Task: estimate the MACE-MPA-0 (machine-learned potential) result for C₅Si₃Sn₂ (R3m, No. 160).
Answer: shear modulus (VRH average) 57.08 GPa, polycrystalline Young's modulus (Hill) 143.8 GPa, elastic stiffness coefficient c11 195.1 GPa, elastic stiffness coefficient c12 59.98 GPa, elastic stiffness coefficient c13 39.01 GPa and elastic stiffness coefficient c33 234.2 GPa

Q: What does PET-OMat-S (machine-learned potential) give for CoIMnP (P3m1, No. 156)?
A: The shear modulus (VRH average) is 14.52 GPa, the polycrystalline Young's modulus (Hill) is 38.57 GPa, the elastic stiffness coefficient c11 is 80.33 GPa, the elastic stiffness coefficient c12 is 20.20 GPa, the elastic stiffness coefficient c13 is 17.55 GPa and the elastic stiffness coefficient c33 is 66.45 GPa.

Q: What does PET-OMat-S (machine-learned potential) give for Ag₃Cu₃Sn₂ (Pmm2, No. 25)?
A: The shear modulus (VRH average) is 16.89 GPa, the polycrystalline Young's modulus (Hill) is 47.53 GPa, the isotropic Poisson ratio (VRH) is 0.407, the longitudinal wave speed cL in a polycrystal is 3.438 km s⁻¹, the isotropic aggregate VS is 1.361 km s⁻¹ and the Debye temperature from elastic constants is 178.2 K.

Q: What does MACE-MPA-0 (machine-learned potential) give for CN₂NbTa₂ (Pm, No. 6)?
A: The shear modulus (VRH average) is 83.14 GPa and the polycrystalline Young's modulus (Hill) is 226.3 GPa.

Q: What does SevenNet-l3i5 (machine-learned potential) give for Cd2Ru2O7 (Fd-3m)?
A: The shear modulus (VRH average) is 64.10 GPa, the polycrystalline Young's modulus (Hill) is 171.2 GPa, the elastic stiffness coefficient c11 is 246.2 GPa, the elastic stiffness coefficient c12 is 136.7 GPa, the elastic stiffness coefficient c44 is 71.21 GPa and the isotropic Poisson ratio (VRH) is 0.335.

Task: estimate the PET-MAD-S 1.6 (machine-learned potential) result for Ge₂PbSi (P4̄m2, No. 115).
Answer: shear modulus (VRH average) 28.29 GPa, polycrystalline Young's modulus (Hill) 72.97 GPa, elastic stiffness coefficient c11 100.8 GPa, elastic stiffness coefficient c12 32.92 GPa, elastic stiffness coefficient c13 42.54 GPa and elastic stiffness coefficient c33 83.18 GPa

Q: What does EAM (force field) give for CoNi₂W (F4̄3m, No. 216)?
A: The shear modulus (VRH average) is 35.70 GPa, the polycrystalline Young's modulus (Hill) is 100.8 GPa, the elastic stiffness coefficient c11 is 192.1 GPa, the elastic stiffness coefficient c12 is 187.0 GPa, the elastic stiffness coefficient c44 is 107.2 GPa and the isotropic Poisson ratio (VRH) is 0.411.

Q: What does MACE-MPA-0 (machine-learned potential) give for Zr4CoIr3Sb4 (P-43m)?
A: The shear modulus (VRH average) is 67.39 GPa, the polycrystalline Young's modulus (Hill) is 177.5 GPa, the elastic stiffness coefficient c11 is 262.7 GPa, the elastic stiffness coefficient c12 is 111.1 GPa, the elastic stiffness coefficient c44 is 62.32 GPa and the isotropic Poisson ratio (VRH) is 0.317.

Task: estimate the SevenNet-0 (machine-learned potential) result for AgF₃Rb (Pm3̄m, No. 221).
Answer: shear modulus (VRH average) 12.65 GPa, polycrystalline Young's modulus (Hill) 34.47 GPa, elastic stiffness coefficient c11 69.10 GPa, elastic stiffness coefficient c12 28.12 GPa, elastic stiffness coefficient c44 9.06 GPa and isotropic Poisson ratio (VRH) 0.362

Q: What does SevenNet-l3i5 (machine-learned potential) give for AsIn₂P (Pm, No. 6)?
A: The shear modulus (VRH average) is 26.83 GPa, the polycrystalline Young's modulus (Hill) is 68.68 GPa, the isotropic Poisson ratio (VRH) is 0.280, the theoretical Vickers hardness (Hv, empirical model) is 4.051 GPa, the longitudinal wave speed cL in a polycrystal is 4.203 km s⁻¹ and the isotropic aggregate VS is 2.323 km s⁻¹.

Task: estimate the r²SCAN result for Si₇Sn (P4̄3m, No. 215).
Answer: shear modulus (VRH average) 59.51 GPa, polycrystalline Young's modulus (Hill) 145.2 GPa, elastic stiffness coefficient c11 147.4 GPa, elastic stiffness coefficient c12 55.79 GPa and elastic stiffness coefficient c44 70.88 GPa

Q: What does PET-OMat-S (machine-learned potential) give for Bi₂LaNd (R3̄m, No. 166)?
A: The shear modulus (VRH average) is 23.11 GPa, the polycrystalline Young's modulus (Hill) is 59.71 GPa, the elastic stiffness coefficient c11 is 77.50 GPa, the elastic stiffness coefficient c12 is 26.63 GPa, the elastic stiffness coefficient c13 is 39.38 GPa and the elastic stiffness coefficient c33 is 65.05 GPa.

Task: estimate the SevenNet-0 (machine-learned potential) result for GeCO4 (P2).
Answer: shear modulus (VRH average) 46.92 GPa, polycrystalline Young's modulus (Hill) 116.7 GPa, isotropic Poisson ratio (VRH) 0.243, longitudinal wave speed cL in a polycrystal 5.967 km s⁻¹, isotropic aggregate VS 3.475 km s⁻¹ and Debye temperature from elastic constants 522.7 K

Task: estimate the GFN1-xTB (tight binding) result for Al₃As₂P (P3m1, No. 156).
Answer: shear modulus (VRH average) 31.06 GPa, polycrystalline Young's modulus (Hill) 80.92 GPa, elastic stiffness coefficient c11 117.8 GPa, elastic stiffness coefficient c12 47.94 GPa, elastic stiffness coefficient c13 39.48 GPa and elastic stiffness coefficient c33 125.9 GPa

Task: estimate the Stillinger-Weber (force field) result for Zn5S3SeTe (C2221).
Answer: shear modulus (VRH average) 28.54 GPa, polycrystalline Young's modulus (Hill) 76.59 GPa, maximum phonon frequency at Γ (simulation cell) 451.6 cm⁻¹ and energy relative to the ordered Imm2 structure 0.823 meV per atom

Task: estimate the MACE-MPA-0 (machine-learned potential) result for Ba₂O₆PbSn (P4/mmm, No. 123).
Answer: shear modulus (VRH average) 66.90 GPa, polycrystalline Young's modulus (Hill) 168.6 GPa, elastic stiffness coefficient c11 204.9 GPa, elastic stiffness coefficient c12 80.84 GPa, elastic stiffness coefficient c13 66.27 GPa and elastic stiffness coefficient c33 217.0 GPa